First-principles data

Task: estimate the PBEsol result for a single tantalum adatom at an A-type step, with its square microfacet, on Ru(0001).
Answer: distance to the nearest Ru atom (at the step's foot) 2.45 Å, Bader charge (at the step's foot) 0.93 e and magnitude of its Hirshfeld spin moment (at the step's foot) 0.00 μB

Q: What does r2SCAN+rVV10 give for a single Ru adatom on two layers of pseudomorphic Ru on Ir(111) (remark: the added element's arrangement is assumed)?
A: The distance to the nearest Ru atom (at the easiest hop's saddle) is 2.34 Å, the height above the clean surface's outermost atom (at the easiest hop's saddle) is 1.78 Å, the Bader charge (at the easiest hop's saddle) is -0.03 e and the magnitude of its Hirshfeld spin moment (at the easiest hop's saddle) is 1.46 μB.

Q: What does r2SCAN+rVV10 give for a single Ru adatom on a pseudomorphic Ru monolayer on Mo(110) (remark: probably depends on the cell's size; the added element's arrangement is assumed)?
A: The distance to the nearest Ru atom (at its lowest site) is 2.37 Å, the height above the clean surface's outermost atom (at its lowest site) is 1.25 Å, the Bader charge (at its lowest site) is -0.13 e and the magnitude of its Hirshfeld spin moment (at its lowest site) is 0.97 μB.

Task: estimate the r2SCAN+rVV10 result for a single W adatom on the W_0.75Ru_0.25 surface alloy on W(110) (alloyed in the top layer only) (remark: the added element's arrangement is assumed).
Answer: distance to the nearest Ru atom (at its lowest site) 2.36 Å, height above the clean surface's outermost atom (at its lowest site) 1.60 Å, Bader charge (at its lowest site) -0.03 e and magnitude of its Hirshfeld spin moment (at its lowest site) 0.00 μB

Q: What does PBEsol give for an isolated Ru adatom on 2 ML of pseudomorphic Ru on Rh(111) (remark: the added element's arrangement is assumed)?
A: The distance to the nearest Ru atom (at its lowest site) is 2.37 Å, the height above the clean surface's outermost atom (at its lowest site) is 1.72 Å, the Bader charge (at its lowest site) is -0.06 e, the magnitude of its Hirshfeld spin moment (at its lowest site) is 0.00 μB and the energy in the hcp hollow less that in the fcc hollow is -0.516 eV.

Task: estimate the PBEsol result for a single Cu adatom on one layer of pseudomorphic Ru on Ta(110) (remark: the clean slab's structure differs between functionals; the added element's arrangement is assumed).
Answer: distance to the nearest Ru atom (at its lowest site) 2.40 Å, height above the clean surface's outermost atom (at its lowest site) 1.12 Å, Bader charge (at its lowest site) -0.12 e and magnitude of its Hirshfeld spin moment (at its lowest site) 0.00 μB